Task: estimate the optB88-vdW//r2SCAN+rVV10 result for the reaction O-H* + hexyne → O-(hexyne·H)* (hexyne = 3-hexyne) on OH-terminated amorphous Al₂O₃ (7.2 OH nm⁻²) (A = 1.11 nm² per cell) (remark: r2SCAN+rVV10 missed its lab check on barriers; a lower path may exist; one patch of a glass that a learned potential made; the slab has a lower form).
Answer: transition-state energy relative to the separated reactants 0.79 eV

Task: estimate the r2SCAN+rVV10 result for the reaction [CH3O3S]* + HfCp(NMe2)3 → NMe2* + [CH3O3S]Hf(C5H5)(NMe2)2* (HfCp(NMe2)3 = (cyclopentadienyl)tris(dimethylamido)hafnium) at a full inhibitor layer of methanesulfonic acid (bound by MeSO3H + OH* → CH3SO3* + H2O; 4.2 per nm²), less one molecule per cell, on OH-terminated amorphous HfO₂ (6.7 OH nm⁻²) (A = 1.19 nm² per cell) (remark: not checked against measurements; from a constrained structure, not a true saddle; one patch of a glass that a learned potential made; the reference layer relaxed to a lower form).
Answer: transition-state energy relative to the separated reactants 0.85 eV and energy barrier with respect to the adsorbed state 1.77 eV

Q: What does rev-vdW-DF2//r2SCAN+rVV10 give for the reaction O-[C5H13O2Si]* + Ru(EtCp)2 → O-Ru(EtCp)* + [C5H13O2Si]EtCp (Ru(EtCp)2 = bis(ethylcyclopentadienyl)ruthenium) at a full inhibitor layer of trimethoxy(propyl)silane (bound by Si(nPr)(OMe)3 + H* → SiC5H13O2* + CH4O; 2.0 per nm²) on amorphous WO₃ with an OH density of 4.1 nm⁻², as a model of native W oxide (A = 1.46 nm² per cell) (remark: not checked against measurements; a structure isn't fully relaxed; from a constrained structure, not a true saddle; one patch of a glass that a learned potential made)?
A: The transition-state energy relative to the separated reactants is 5.14 eV and the energy barrier with respect to the adsorbed state is 5.90 eV.

Task: estimate the r2SCAN+rVV10 result for the reaction AlMe3 → AlMe2* + Me* (AlMe3 = trimethylaluminium) at a full inhibitor layer of acetic acid (bound by AcOH → C2H3O2* + ½ H2; 7.4 per nm²), less one molecule per cell, on bare W(110) (1.48 nm² cell) (remark: not checked against measurements; from a constrained structure, not a true saddle; the inhibitors move aside, over an unknown barrier; the true top may be higher).
Answer: transition-state energy relative to the separated reactants 0.98 eV and energy barrier with respect to the adsorbed state 1.42 eV